Calculations on tetragonal V₁₆Zn₃Sn₅ in P4/mmm, #123 with r2SCAN meta-GGA yield a maximum local moment m_max of 1.63 μ_B, a saturation magnetisation μ_0M_s of 0.00 T and an absolute spin polarisation at the Fermi level of 0.00 %. With r2SCAN meta-GGA, we obtain for cubic NaMgIr₄ in F-43m, #216 (remark: the magnetic order is undecided) a maximum local moment m_max of 0.31 μ_B, a saturation magnetisation μ_0M_s of 0.14 T, an absolute spin polarisation at the Fermi level of 27 % and an energy by which FM order is favored over the best competing order of 1 meV per magnetic atom.